First-principles data

fluorinated (111)-oriented slab of bixbyite In2O3 with 3.4 × 10¹⁴ fluorine atoms per cm², reaction In* + F* + SiCl4(g) → InCl* + SiFCl3(g) at a top In atom (originally bonded to 3 O and 3 F), surface unit cell of 1.78 nm² by r2SCAN+rVV10 (remark: not checked against measurements) => ΔE of ligand uptake -0.93 eV